Simulation summary

ordered CdSiP$_{0.5}$Sb$_{1.5}$ [C2] was studied in LAK, where its hole effective mass (harmonic mean over directions) equals 0.165 m_0.
Rb2AgCl7 [I4/mmm] was studied in TM, where its hole effective mass (harmonic mean over directions) equals 0.563 m_0.
SrPbCd2O2S2 [P3m1] was studied in rVV10 (remark: doubtful), where its hole effective mass (harmonic mean over directions) equals 3.485 m_0.
Within N12, Na$_2$CaMgAs$_2$ [P-4m2] (remark: doubtful) is found to have a hole effective mass (harmonic mean over directions) of 1.988 m_0.
Within r²SCAN+D3(BJ)-ATM, CsRb3TeSe [I212121] is found to have a hole effective mass (harmonic mean over directions) of 2.174 m_0, an ω$_{max}$(Γ) of the simulation cell of 101.2 1/cm and a mixing enthalpy with respect to P-4m2 CsRb$_3$Te$_2$ and P-4m2 CsRb$_3$Se$_2$ of 5.473 meV per atom.
Within r²SCAN, In$_3$GaAl$_2$Sb$_6$ [P-4m2] is found to have a hole effective mass (harmonic mean over directions) of 0.094 m_0.
AuBO$_2$ [C2/c] was studied in rVV10, where its hole effective mass (harmonic mean over directions) equals 1.705 m_0.
B$_2$CS [I-42d] was studied in LDA, where its hole effective mass (harmonic mean over directions) equals 0.326 m_0, its Voigt–Reuss–Hill shear modulus equals 227.3 GPa, its Young's modulus E in the Hill approximation equals 514.5 GPa, its elastic constant C$_{11}$ equals 481.3 GPa and its elastic constant C$_{12}$ equals 89.28 GPa.